Calculations on the hafnium zirconium tungsten nitride Hf2ZrW3N6 in P3 with PBE yield a density of states N(E) averaged over approximately E_F ± 0.4 eV of 0.146 states/eV per atom. Calculations on a neutral vacancy on the tungsten sublattice (V_{W}) in molybdenum tungsten nitride MoW2N3 in R32 (supercell of 24 atoms) with r2SCAN yield a mean outward NN displacement Δr around the defect of 0.068 angstrom and a maximum host-atom displacement of 0.079 angstrom.